Computed values

According to AM05, the (101) surface of MoPt5Cu4 in P4/mmm (8.2 Å film) (remark: doubtful: it includes the strain energy of another functional's geometry) has a surface energy σ of 2.5 J m-2.